Calculated properties

With PBEsol on HSE06 geometries, we obtain for a defect pair of a substitutional Mn impurity at the Ga site and a substitutional Al impurity at the Ga site (MnGa–AlGa) in wurtzite gallium(III) nitride (charge +1, spin 3/2, about C1 symmetry, nucleus: Ga with 4 N at 1.94 to 2.00 Å, 3.2 Å from the atom with the most spin) a nuclear quadrupole coupling constant (NQCC) of gallium-69 of 15.7 MHz and a Voronoi atomic spin population ρ of 0.013 electrons.